Computed values

Within r2SCAN+rVV10, Ag2ReCl7 (space group C2/c) is found to have a ΔH_f of -0.73 eV atom⁻¹.

Within r2SCAN+U, cubic Ba4Nb3O12V (space group Im-3m, no. 229) is found to have a ΔH_f of -3.19 eV atom⁻¹.

Within r2SCAN+rVV10, Cs2AgPdCl5 (space group P4/mmm) is found to have a ΔH_f of -1.49 eV atom⁻¹.

Within r2SCAN meta-GGA, AuSn3 (space group I-42m) is found to have a ΔH_f of 0.05 eV atom⁻¹.

monoclinic Ba2O6PuRb3 (space group C2/m, no. 12) was studied in r2SCAN meta-GGA, where its ΔH_f equals -2.48 eV atom⁻¹.

MgNi2As2 (space group C2/m) was studied in r2SCAN meta-GGA, where its ΔH_f equals -0.34 eV atom⁻¹.

Within r2SCAN meta-GGA, rhombohedral Pd9V2Zr (space group R-3m, no. 166) is found to have a ΔH_f of -0.46 eV atom⁻¹.

Within r2SCAN+rVV10, tetragonal In11Se16 (space group P-4m2, no. 115) is found to have a ΔH_f of -0.66 eV atom⁻¹.

Within r2SCAN meta-GGA, tetragonal Hf3Re2Tl (space group P4/mmm, no. 123) is found to have a ΔH_f of -0.30 eV atom⁻¹.

monoclinic Ba2CuF14Ti2 (space group C2/c, no. 15) was studied in r2SCAN+U, where its ΔH_f equals -3.57 eV atom⁻¹.

orthorhombic BaCa2MoN4 (space group Pbca, no. 61) was studied in r2SCAN meta-GGA, where its ΔH_f equals -1.19 eV atom⁻¹.

Within r2SCAN+rVV10, monoclinic C13H16O3 (space group P21, no. 4) is found to have a ΔH_f of -0.26 eV atom⁻¹.

Within r2SCAN meta-GGA, tetragonal CaCoRuSi2 (space group I-4m2, no. 119) is found to have a ΔH_f of -0.66 eV atom⁻¹.

Within r2SCAN meta-GGA, hexagonal CoDy3GaSe7 (space group P63, no. 173) is found to have a ΔH_f of -1.54 eV atom⁻¹.

Within r2SCAN meta-GGA, orthorhombic Ga2MgPtSr (space group Imm2, no. 44) is found to have a ΔH_f of -0.69 eV atom⁻¹.

Within r2SCAN meta-GGA, orthorhombic B10FeY2 (space group Pbam, no. 55) is found to have a ΔH_f of -0.53 eV atom⁻¹.